DFT results

Formula	Symmetry	Case	Method	Result
W-Rh-Pt compound WRhPt	I4mm, No. 107	(110) surface, t_film = 7.8 Å	r2SCAN meta-GGA	density of electronic states g(E) within roughly 0.2 eV on either side of the Fermi level 0.893 states/eV per atom
yttrium niobium silicide YNbSi	P4/nmm, No. 129	(100) surface, t_film = 9.9 Å	SOGGA	density of electronic states g(E) within roughly 0.2 eV on either side of the Fermi level 1.073 states/eV per atom
barium nickel silicide BaNiSi	Cmce, No. 64	(001) surface, t_film = 7.5 Å	r2SCAN+rVV10	density of electronic states g(E) within roughly 0.2 eV on either side of the Fermi level 0.710 states/eV per atom
hafnium chromium phosphide HfCrP	P-62m, No. 189	-	DFT (PBEsol)	density of electronic states g(E) within roughly 0.2 eV on either side of the Fermi level 0.591 states/eV per atom; Hill shear modulus 131.2 GPa; polycrystalline Young's modulus (Hill) 327.2 GPa; elastic stiffness coefficient c11 368.0 GPa; elastic stiffness coefficient c12 137.1 GPa; elastic stiffness coefficient c13 145.3 GPa
lanthanum platinum aluminum silicide LaPtAlSi2	I4mm, No. 107	(100) surface, t_film = 13.0 Å	DFT-LDA	density of electronic states g(E) within roughly 0.2 eV on either side of the Fermi level 0.328 states/eV per atom
SnTa4C2As(11-20) surface	P-6m2, No. 187	t_film = 4.9 Å	DFT (PBEsol)	density of electronic states g(E) within roughly 0.2 eV on either side of the Fermi level 0.609 states/eV per atom
barium ruthenium nitride Ba3RuN3	P63/m, No. 176	(0001) surface, t_film = 8.2 Å	DFT (PBEsol)	density of electronic states g(E) within roughly 0.2 eV on either side of the Fermi level 1.138 states/eV per atom
lithium ruthenium oxide LiRuO3	R3c, No. 161	(11-20) surface, t_film = 5.0 Å	DFT (PBEsol)	density of electronic states g(E) within roughly 0.2 eV on either side of the Fermi level 0.575 states/eV per atom